First-principles data

[NiF(H2O)5]²⁺(aq), octahedral structure, 2S + 1 = 2
functional: ωB97M-V/SMD//B3LYP-D4 with no outer waters
Wiberg bond order of the Ni–F bond: 0.53
min. Ni–O(aqua) Wiberg bond order (WBO): 0.24
maximum Ni–OH₂ Wiberg bond index: 0.33

the sublimation In2(C8H18As)2(Et)4(s) → In2(C8H18As)2(Et)4(g) (C8H18As has SMILES CC(C)(C)[As-]C(C)(C)C), molecular crystal, space group P2/c, 2 formula units per primitive cell
functional: r²SCAN-D4//rev-vdW-DF2
remark: the same calculation in rev-vdW-DF2 missed its lab check on differences between like compounds
solid-to-gas enthalpy change at 298 K: 134.9 kJ mol⁻¹

initially bare diamond(100), with symmetric dimers (2×1), after adsorbing 7.9 HCl per nm², reaction HCl(g) → HCl(surface, split or whole), 1.01 nm^2 surface supercell
functional: RPBE//r²SCAN+rVV10
remark: r2SCAN+rVV10 missed its lab check on metals; r2SCAN+rVV10's magnetism here may be an artefact
mean ΔE_rxn from zero up to this coverage: -2.42 eV
avg. reaction energy, initial coverage 4.0 nm⁻², final coverage as stated: -2.11 eV

the reaction cyclo[CH2CHCHCHCHCH]* → C6H6* + H* on Mo/Si-terminated tetragonal MoSi2(110)
functional: r²SCAN+rVV10//rev-vdW-DF2
remark: not checked against measurements
energy of reaction with all species adsorbed separately: 0.22 eV

amorphous In2O3, reaction In-O + H2 → In-H + H-O of one molecule with one In-O bond, at one 2.24 Å bond picked as typical, with the attacked In bonded to 6 O, and the leaving O to 4 In at angles of 97°, 99° and 111° to the bond, before the molecule comes
functional: r²SCAN+rVV10
remark: a learned potential made the glass
partial charge of the attacked indium from Bader analysis: 1.93 e
AIM charge on the departing oxygen atom: -1.31 e

fourth transition state in the aqueous cleavage of the Zr-O bond of Zr(OSiH3)2(OH)-OSiH3 (a cluster model of a silicate of Zr) by H2O2 (keeping its O-O bond), 3 further explicit waters, etchant at 1 mol/L, a path on which the metal first binds the new group; at this point: Zr-O breaks
functional: B3LYP-D4/C-PCM
internuclear distance of the scissile Zr–O bond to the leaving group: 3.276 Å
absolute value of the imaginary frequency: 77 cm⁻¹

zinc-blende cadmium telluride [F-43m], sodium–hydrogen complex (Na_Cd–H_i), charge 0, C3v symmetry, local vibrational mode: the highest of 4, mainly a stretch of Te-H
functional: HSE06 at r²SCAN's lattice
harmonic frequency calculated in the 64-atom host supercell with one k-point: 2111 cm⁻¹

abstraction reaction Nb(CH3O)5 + NH2 → Nb(CH3O)4(HCHO) + NH3 in the gas phase
functional: ωB97M-V//ωB97X-D3(BJ)
Eckart transmission coefficient for the highest-energy transition state at 100 °C: 1
Eckart transmission coefficient for the highest-energy transition state at 200 °C: 1
Eckart transmission coefficient for the highest-energy transition state at 300 °C: 1
Eckart transmission coefficient for the highest-energy transition state at 400 °C: 1

initially bare ZrN(100), after adsorbing 19.1 S per nm², 0.84 nm² cell
functional: r²SCAN+rVV10
remark: a rebuilt layer, which a real surface needn't reach; from a provisional projection; the slab may be too thin
bond-averaged ICOHP before surface treatment for the retained back bonds to nitrogen of a raised surface zirconium atom binding 4 added S: -3.28 eV
mean ICOHP of unbroken Zr–N backbonds after surface modification (lifted surface Zr bound to 4 added S): -5.37 eV

tungsten mononitride [Pm-3m], one He atom captured by the W monovacancy, He adjacent to 4 N
functional: r²SCAN+rVV10 on rescaled r²SCAN geometries
remark: not checked against measurements
binding energy of interstitial helium to the vacancy excluding ZPE (positive for attraction): 0.23 eV
vacancy trap binding energy for the helium interstitial (attraction positive, r2SCAN ZPVE included): 0.26 eV

amorphous Si3N4 with 4.3 NH2 and 4.3 NH per nm², etch step (*N)3Si(NH2) + HCl(g) → (*N)2SiCl(NH2) + *NH (HCl breaking the Si-N back bond), at a site where one Si atom starts bonded to N at 1.73, N at 1.73, N at 1.79, N at 1.79 Å, 1.16 nm² cell
functional: HSE06-D3(BJ)//r²SCAN+rVV10
remark: not checked against measurements; its edge-sharing tetrahedra may be unusually reactive; one patch of a glass that a learned potential made; one site of one small amorphous model; the surface is metastable, as it has a lower form
reaction energy from the separated reactants to the product: 0.30 eV

non-crystalline In–Ga–Zn oxide with [In]:[Ga]:[Zn] = 1:1:2, Ga atom (bonded to 4 O; 3.59 Å from the defect) (the higher in coupling of 2 such) at an O vacancy holding two H (charge 0; as two H on metals; the missing O was bonded to 1 In, 1 Ga and 2 Zn; nearest metals In at 2.1 Å, Zn at 2.1 Å, Zn at 2.1 Å, Ga at 2.5 Å and Zn at 3.4 Å)
functional: r²SCAN
remark: such values missed their lab check; a learned potential made the glass
C_Q(⁷¹Ga): 12.0 MHz
asymmetry parameter η of the electric field gradient tensor: 0.47

aqueous reaction CH3C(O)OOH + SiF3(SiH(SiH3)2) → CH3COOH + SiF3(OSiH(SiH3)2), 1 mol dm⁻³ in pure water, undissociated forms, no explicit solvent
functional: PBE0-D3(BJ)/SMD//B3LYP-D4
remark: checked against only a few measurements
ΔG_rxn at 25 °C: -488.4 kJ mol⁻¹

monoclinic hafnium oxide [P21/c], fluorine–strontium complex (F_O–Sr_Hf), charge -1, on the O site with 3 Hf at 2.04 to 2.14 Å, atom: F with 2 Hf at 2.07 to 2.20 Å, 1 Sr at 2.30 Å and 3 O at 2.43 to 2.67 Å, part of the defect
functional: PBEsol ΔSCF on r²SCAN geometries
remark: such values missed their lab check, which had only other elements
F 1s core-level shift with respect to F_O in the +1 charge state: -0.69 eV

cubic scandium oxide, aluminum–nitrogen complex (Al_Sc–N_O), global-minimum configuration found for each charge state
functional: HSE
remark: the supercell may bias an open shell's anisotropy; not checked against measurements
lower bound over defect orientations of the formation energy change per unit tensile biaxial strain in the (001) plane, charge +2, Fermi level at VBM: -61 meV/%
largest (most positive) strain derivative of the formation energy among defect orientations, (001) biaxial tension, charge state +2, Fermi level at the valence band maximum: 122 meV/%
minimum ∂E_form/∂ε over orientations, uniaxial tension along [110] with lateral relaxation, charge state +2, Fermi level at E_v: -70 meV/%
max. dE_f/dε over orientations (uniaxial stress ∥ [110], tensile ε > 0, q = +2, E_F = E_VBM): 84 meV/%

clean Ag(111) single-crystal surface, ordered monolayer of the thiol C11H24OS (R-SH → RS* + ½ H2, R = 11-hydroxyundecyl), molecules packed at 3.97 per nm², 2 to a cell
functional: rev-vdW-DF2
remark: this kind of calculation missed its lab check; without the metal adatoms that real thiolates bind; such changes were mostly too negative
overlayer-induced change in work function ΔW: -0.38 eV

amorphous Si4O5N2, reaction Si-N + HBr → Si-Br + H-N of one molecule with one Si-N bond, at one 1.75 Å bond picked for a low product, with the attacked Si bonded to 2 O and 2 N, and the leaving N to 3 Si at angles of 88° and 137° to the bond
functional: rev-vdW-DF2 on r²SCAN+rVV10 geometries
remark: barely checked against measurements; a learned potential made the glass; probably about 0.2 eV too low, to judge by coupled cluster on molecules
relative TS energy ΔE_TS (w.r.t. the gas-phase reactant and guest-free glass): 0.57 eV
reaction barrier measured from the molecule's most stable state beside the bond: 0.77 eV

substitutional Be on the Ti site in amorphous Ti47N33O20, site average
functional: r²SCAN
remark: not checked against measurements; a learned potential made the glass; only 2 sites gave a value; sites were chosen for an easy hop of the host's atom
activation barrier for a jump into an adjacent vacant Ti site: 0.43 eV

non-crystalline In–Ga–Zn oxide with [In]:[Ga]:[Zn] = 1:4:1, O atom (bonded to 3 Ga; 2.67 Å from the defect) at interstitial H (charge +1; as a hydroxyl; nearest metals Ga at 2.3 Å, In at 2.8 Å, Ga at 3.0 Å, Zn at 3.1 Å and Ga at 3.2 Å)
functional: r²SCAN
remark: not checked against measurements; a learned potential made the glass; includes a lasting rearrangement of the glass; without the cell's charged background, about 0.2 eV higher per unit of positive charge; with the core hole its sign may differ
O 1s binding energy shift without final-state effects, relative to the O average in the defect-free film: -0.02 eV
initial-state chemical shift of the O 1s XPS binding energy from the same atom's defect-free value: 0.04 eV

W at the Σ13 (431)[-111] symmetric tilt grain boundary in fcc Cu, area per solute atom of 0.98 nm²
functional: GGA-PBEsol
remark: only its sign in r2SCAN was checked against measurements
change in Griffith work of interfacial separation per solute atom (Rice-Wang, negative if embrittling), solute at the energetically preferred site on either fracture surface: 0.09 eV

niobium disilicide [P6222], interstitial tungsten atom (W_i)
functional: r²SCAN
net Bader charge of tungsten: -1.16 e
magnetic moment on the W atom: 0 μ_B
defect relaxation volume: 26.3 Å^3
minimum W-Si distance: 2.28 Å
minimum W-Nb distance: 2.58 Å

non-crystalline In–Ga–Zn oxide with [In]:[Ga]:[Zn] = 2:1:2, metal with a share of the trapped electrons at interstitial H (charge -1; with two electrons trapped on metals)
functional: r²SCAN ΔSCF
remark: not checked against measurements; a learned potential made the glass; without the cell's charged background, about 0.2 eV higher per unit of positive charge; most sites may ionize in a larger cell; most sites include a lasting rearrangement of the glass; most sites are probably less stable than at charge +1
ΔE_B(Zn 2p) relative to the Zn average in the defect-free film (mean of 13 sites where the atom is Zn): -0.14 eV
min. ΔBE(Zn 2p) (13 Zn sites, vs. mean Zn BE of the defect-free film): -0.74 eV
Zn 2p BE shift vs. the defect-free film's Zn mean (highest of 13 sites occupied by Zn): 0.27 eV

the reaction AlH(CH3)2I* + Cu* → AlH(CH3)I* + Cu(CH3)* on Al/Cu-terminated θ-CuAl2(101)
functional: RPBE//rev-vdW-DF2
remark: a bond is so stretched that an adsorbate may be little more than its pieces; the barrier may be far too high, as the path may not begin at the reactant's lowest pose; only an estimate, as no saddle converged; further bonds break past the saddle
activation barrier with respect to the separately adsorbed reactants: 1.16 eV

a-InGaO (In:Ga = 1:2), O atom (bonded to 2 Ga; 2.08 Å from the defect) at interstitial H (charge -1; as a hydroxyl; nearest metals Ga at 2.5 Å, In at 2.7 Å, Ga at 3.1 Å, In at 3.2 Å and Ga at 3.2 Å)
functional: LAK on r²SCAN geometries
remark: such values missed their lab check; a learned potential made the glass; the structure isn't a minimum in HSE06; metals trap two of the electrons, and in HSE06 such forms are almost never as stable as charge +1; includes a lasting rearrangement of the glass
C_Q (e²qQ/h) of ¹⁷O: 4.78 MHz